Simulation summary

3C-SiC, vanadium dopant on a C site, q = +1, spin moment 2 μB, V relaxed off-site into an interstitial-vacancy-like configuration, defect density 1e20 cm⁻³, without phonon-carrier scattering
functional: PBEsol (partly with r2SCAN force constants) + T-matrix and Boltzmann transport
remark: the same calculation in r2SCAN missed its lab check on dopants that give free carriers; the defect's scattering is probably a little low; leaves out scattering by the defect's spin or reorientation; may not be converged in the phonon mesh; sensitive to a small gap between the defect's levels
lattice thermal conductivity at 300 K with defect scattering from force-constant changes only: 157 W/(m·K)

wurtzite AlN (P63mc), interstitial Ru, charge +2, no free-carrier scattering, 1e20 defects/cm³, averaged over directions
functional: PBEsol (partly with r2SCAN force constants) + T-matrix and Boltzmann transport
remark: the same calculation in r2SCAN missed its lab check on dopants that give free carriers; the defect's scattering is probably a little low
lattice thermal conductivity κL at 300 K with the defect modeled as a massless force-constant perturbation: 170 W/(m·K)

wurtzite ZnO (P6₃mc, #186), Au dopant on a Zn site, off-centre Au configuration, q = +1, n_def = 1 × 10^20 cm^-3, phonon–electron scattering omitted, directional avg.
functional: PBEsol (partly with r2SCAN force constants) + T-matrix and Boltzmann transport
remark: the same calculation in r2SCAN missed its lab check on dopants that give free carriers; the defect's scattering is probably a little low; sensitive to a small gap between the defect's levels
kL (T = 300 K, boundary scattering length 20 nm): 8.15 W/(m·K)
kL (T = 300 K, boundary scattering length 100 nm): 13.3 W/(m·K)
kL (T = 300 K, boundary scattering length 1000 nm): 18.9 W/(m·K)